CuSbSr (space group P63/mmc), ε = +2% along [0001], all other strain components zero
functional: PET-MAD-S 1.6 (machine-learned potential)
energy difference ΔE with respect to the unstrained lattice: 2.246 meV per atom
applied uniaxial stress (σ > 0 for tension): 1.511 GPa

MoRu5 (space group Cm)
functional: DFT (LDA)
electronic density of states near the Fermi level (within about 0.2 eV): 0.824 states/eV per atom

cubic BaO3Ti
functional: rev-vdW-DF2
electron effective mass m*: 0.56 m0
measured: BaO3Ti (P4mm): electron mass = 6.5 m_e (n-type)

Au2CoCu (space group C2/m)
functional: SevenNet-0 (machine-learned potential)
Voigt–Reuss–Hill shear modulus: 17.53 GPa
Hill Young's modulus E_H: 50.47 GPa

ordered NaMg0.5Hg0.5 (space group P63/mmc)
functional: DFT (LDA)
theoretical band gap E_g: 0.00 eV

AsGa6P5 (space group R3)
functional: GFN1-xTB (tight binding)
B_0: 67 GPa

Pb3SnTi2O9 (space group Pmm2)
functional: DFT (PBEsol)
heat of formation: -2.10 eV per atom

Al7Ge2Si7 (space group P3m1), with the lattice vectors of Sn7Ge2Si7
functional: DFT (r2SCAN)
electronic density of states near the Fermi level (within about 0.4 eV): 0.489 states/eV per atom

Ge2N2O (space group Cmc21), +3% biaxial (001) strain at constant perpendicular cell length
functional: PET-OMAD-S (machine-learned potential)
energy difference ΔE with respect to the unstrained lattice: 15.67 meV per atom
average in-plane stress (tensile positive): 6.292 GPa

BrHgPSr (space group Pmm2), uniaxial strain ε = +2% along [010]
functional: HSE06@PBE
theoretical direct band gap: 1.466 eV

AuCuSn2 (space group P-6m2), uniaxial strain ε = -3% along [1-100]
functional: DFT (PBEsol)
theoretical band gap E_g: 0.00 eV

Bi2GeS2Te2 (space group Imm2)
functional: PET-OMat-S (machine-learned potential)
softest optical mode frequency at q = 0 (negative if unstable): -99.70 cm^-1